First-principles data

Formula	Symmetry	Case	Method	Remark	Result	measured
Sn2GeSTe2	P3m1	(11-20) surface, 8.4 Å film	GGA-PBE	-	electron affinity χ 3.92 eV	-
orthorhombic ReMo3S8	Imm2	-	optB88-vdW	-	average DOS within approximately ±0.4 eV of the Fermi level 0.240 states/eV per atom	-
cubic PtAg<sub>3</sub> (111)	Pm-3m	9.3 Å thick film	GGA-PBEsol	-	surface energy per unit area 1.19 J/m^2	-
3R-MoSe<sub>2</sub>	-	-	MACE-MPA-0+D3(BJ) (machine-learned potential)	-	average volume per atom 20.2 Å^3/atom	-
antifluorite K<sub>2</sub>PtBr<sub>6</sub>	-	-	HSE06@PBE	-	computed bandgap energy 2.07 eV	-
cubic ZnO	F-43m	-	r²SCAN	-	E<sub>form</sub> -1.65 eV atom⁻¹	ZnO (P63mc): formation enthalpy = -348.28 kJ/mol (298.15 K)
L12 Fe<sub>3</sub>Pd (111)	-	4.2 Å thick film	GGA-PBEsol	-	surface energy per unit area 2.16 J/m^2	-
orthorhombic W<sub>3</sub>Ge<sub>2</sub>Si<sub>4</sub> (100)	Fmm2	6.9 Å thick film	r²SCAN	doubtful: it includes the strain energy of another functional's geometry	surface energy per unit area 2.17 J/m^2	-
2H-GaP (11-20)	-	7.7 Å thick film	GGA-PBEsol	-	ionisation energy 5.54 eV	GaP (F-43m): ionisation energy = 5.86 eV
HfSiSe	P4/nmm	(100) surface, 7.2 Å film	HSEsol	-	computed minimum vertical band gap 0.227 eV	-
B19 WIr (100)	Pmma	13.3 Å thick film	r²SCAN	-	average DOS within approximately ±0.2 eV of the Fermi level 0.635 states/eV per atom	-
VN	-	(11-20) film, about 8 Å thick, with Ti for the outermost V	RPBE	-	net magnetization 0.14 μ_B/atom	-